{"formula": "orthorhombic MgPt3O6", "sg": "Cmmm", "case": "substitutional sodium impurity at the magnesium site (Na_{Mg}), 1 in every 6 substituted", "xc": "hybrid DFT (HSE06)", "remark": "doubtful: it includes the strain energy of another functional's geometry", "substitution energy [eV]": 2.79}
{"formula": "rhombohedral Nb6Zn7", "sg": "R-3m", "case": "substitutional zirconium impurity at the niobium site (Zr_{Nb}) (15-fold site), 1 in every 24 substituted", "xc": "SOGGA", "remark": "doubtful: it includes the strain energy of another functional's geometry", "substitution energy [eV]": -0.24}
{"formula": "B2 NiMn", "sg": "Pm-3m", "case": "substitutional cadmium impurity at the manganese site (Cd_{Mn}), 1 in every 16 substituted", "xc": "DFT-PBEsol", "substitution energy [eV]": 0.05}
{"formula": "orthorhombic Mg3Ga", "sg": "Pmmn", "case": "substitutional tin impurity at the gallium site (Sn_{Ga}), 1 in every 8 substituted", "xc": "r2SCAN+D3(BJ)-ATM", "substitution energy [eV]": 0.10}
{"formula": "triclinic Na4GeO4 (sodium orthogermanate)", "sg": "P-1", "case": "substitutional hydrogen impurity at the oxygen site (H_{O}) (site 2 of 4), 1 in every 16 substituted", "xc": "hybrid DFT (HSE06)", "substitution energy [eV]": 5.62}
{"formula": "orthorhombic ScAgZrSe4", "sg": "Imma", "case": "substitutional nitrogen impurity at the selenium site (N_{Se}) (next to 1 Ag, 2 Sc and 1 Zr), 1 in every 32 substituted", "xc": "DFT (r2SCAN)", "substitution energy [eV]": 1.54}
{"formula": "Cu3PSe4", "sg": "I-42m", "case": "Ge substituting for P, 1 in 4", "xc": "PET-MAD-S 1.6+D3(BJ) (machine-learned potential)", "substitution energy [eV]": -0.81}
{"formula": "trigonal Zr3Se2Te4", "sg": "P-3m1", "case": "substitutional bismuth impurity at the selenium site (Bi_{Se}), 1 in every 8 substituted", "xc": "HSE06+D3(BJ)", "substitution energy [eV]": 2.55}
{"formula": "tetragonal MoRu4Al3", "sg": "I4/mmm", "case": "substitutional iridium impurity at the ruthenium site (Ir_{Ru}), 1 in every 16 substituted", "xc": "DFT (r2SCAN)", "substitution energy [eV]": -0.61}
{"formula": "L12 NbRu3", "sg": "Pm-3m", "case": "Au substituting for Ru, 1 in 24", "xc": "r2SCAN+SOC", "substitution energy [eV]": -0.23}
{"formula": "tetragonal Pd7SnP2Te2", "sg": "I4/mmm", "case": "substitutional chlorine impurity at the tellurium site (Cl_{Te}), 1 in every 4 substituted", "xc": "mBEEF", "remark": "doubtful: it includes the strain energy of another functional's geometry", "substitution energy [eV]": 0.38}
{"formula": "tetragonal Ag2ZnIn", "sg": "I4/mmm", "case": "substitutional gold impurity at the silver site (Au_{Ag}), 1 in every 16 substituted", "xc": "hybrid DFT (HSE06)", "substitution energy [eV]": -0.29}
{"formula": "Mo2VSnS8", "sg": "P3m1", "case": "In substituting for Mo (site 1 of 2), 1 in 6", "xc": "rVV10", "substitution energy [eV]": 3.78}
{"formula": "orthorhombic Fe6B2Si", "sg": "Immm", "case": "substitutional manganese impurity at the iron site (Mn_{Fe}) (10-fold site), 1 in every 24 substituted", "xc": "hybrid DFT (HSE06)", "remark": "doubtful: it includes the strain energy of another functional's geometry", "substitution energy [eV]": 0.40}
{"formula": "scandium aluminate perovskite", "sg": "Pnma", "case": "substitutional hafnium impurity at the aluminum site (Hf_{Al}), 1 in every 8 substituted", "xc": "DFT-PBEsol", "substitution energy [eV]": 1.89}
{"formula": "orthorhombic Mg2Pd5Al", "sg": "Pbam", "case": "substitutional lead impurity at the magnesium site (Pb_{Mg}), 1 in every 8 substituted", "xc": "hybrid DFT (HSE06)", "substitution energy [eV]": 1.39}